First-principles data

With HSE06, we obtain for YCuZnAs2 (space group P3m1) a theoretical smallest direct gap of 1.17 eV.
Calculations on Mn2O3(OH) (space group Ima2) with r2SCAN+U yield a theoretical smallest direct gap of 1.37 eV.
With r2SCAN+rVV10, we obtain for NaCaP (space group Pnma) a theoretical smallest direct gap of 2.03 eV.
With HSE06, we obtain for K2CdSiS4 (space group Pmmn) a theoretical smallest direct gap of 3.75 eV and a theoretical density of 2.35 g/cm³.
Calculations on Sr5I2O12 (space group R-3) (spin-unpolarized) with PBE yield a theoretical smallest direct gap of 2.48 eV.
Calculations on TiV(BO3)2 (space group R-3) with HSE06 yield a theoretical smallest direct gap of 1.59 eV and a theoretical density of 3.87 g/cm³.
Calculations on K2MgH4 (space group I4/mmm) with r2SCANh yield a theoretical smallest direct gap of 5.00 eV, a theoretical density of 1.63 g/cm³ and an energy relative to the most stable decomposition products of -6 meV atom⁻¹.
Calculations on AgBiSe2 (space group P63mc) with HSE06 yield a theoretical smallest direct gap of 1.23 eV.
With r2SCAN, we obtain for LiNiF4 (space group I41md) a theoretical smallest direct gap of 1.15 eV.
Calculations on Li4TiS4 (space group Cmcm) with HSE06 yield a theoretical smallest direct gap of 3.40 eV.
With HSE06, we obtain for KNaCuAs (space group Pmma) a theoretical smallest direct gap of 1.20 eV.
With PBE, we obtain for Rb2Mn5Te6 (space group F222) a theoretical smallest direct gap of 0.96 eV.
With r2SCAN, we obtain for K4FeTe3O12 (space group R-3m) a theoretical smallest direct gap of 0.98 eV.
Calculations on ThI3F (space group C2/m) with r2SCAN+rVV10 yield a theoretical smallest direct gap of 2.35 eV.
With HSE06, we obtain for KHAs2O6 (space group P1) a theoretical smallest direct gap of 5.41 eV, a theoretical density of 2.81 g/cm³ and an energy relative to the most stable decomposition products of 56 meV atom⁻¹.
Calculations on Sr2HfSnN4 (space group P2/m) with HSE06 yield a theoretical smallest direct gap of 2.06 eV, a theoretical density of 7.66 g/cm³ and an energy relative to the most stable decomposition products of 123 meV atom⁻¹.
With HSE06, we obtain for CaS2O7 (space group P21) a theoretical smallest direct gap of 7.73 eV.
With HSE06+D3, we obtain for Na2BiO2Cl (space group P2/c) a theoretical smallest direct gap of 3.20 eV, a theoretical density of 5.02 g/cm³ and an energy relative to the most stable decomposition products of 62 meV atom⁻¹.
Calculations on ZnP2O6 (space group Cc) with HSE06 yield a theoretical smallest direct gap of 7.02 eV.
With HSE06, we obtain for zinc blende Ge0.5Si0.5 a theoretical smallest direct gap of 2.55 eV.
With HSE06, we obtain for Ra3Pr4O9 (space group R3) (remark: 4f levels left out) a theoretical smallest direct gap of 4.29 eV.
Calculations on Cs2MgBr4 (space group Pnma) with HSEsol yield a theoretical smallest direct gap of 5.39 eV, a theoretical density of 3.68 g/cm³ and an energy relative to the most stable decomposition products of 16 meV atom⁻¹.
Calculations on Ca3O(CN2)2 (space group P-3m1) with HSE06 yield a theoretical smallest direct gap of 5.20 eV.
Calculations on Hg3C2H2 (space group I213) with HSE06 yield a theoretical smallest direct gap of 3.90 eV.